Formula & Case & Theory & Remark & min. E$_{seg}$, E(most stable segregation site) − E(most stable site in bulk Cu) [eV] \\
\hline
Ag solute at the fcc Cu Σ3 (111)[1$\bar{1}$0] STGB (coherent twin) & with 1.51 solute atoms per square nanometre & PBEsol & the same calculation in r2SCAN missed its lab check; the solute's site lies off the boundary plane & 0.00 \\